{"formula": "reaction RuCp2* → Ru(cyclo[CCHCHCHCH])(Cp)* + H* on Ru(0001) precovered with 3.8 NH per nm²", "case": "A = 1.59 nm²", "xc": "rev-vdW-DF2", "d(C–H) at the transition state for the bond being cleaved [Å]": 1.52, "abs(ν_imag) at the TS, rigid slab [cm^-1]": 797, "net QTAIM charge on the adsorbate in the transition state [e]": -0.22, "zero-point energy correction to the forward activation energy [eV]": -0.22}
{"formula": "reaction C2H2* + O* → CHC* + OH* on the Rh(211) surface", "xc": "rev-vdW-DF2", "d(C–H) at the transition state for the bond being cleaved [Å]": 1.44, "H–O distance in the transition state, forming bond [Å]": 1.17, "abs(ν_imag) at the TS, rigid slab [cm^-1]": 1204, "net QTAIM charge on the adsorbate in the transition state [e]": -0.94, "zero-point energy correction to the forward activation energy [eV]": -0.15}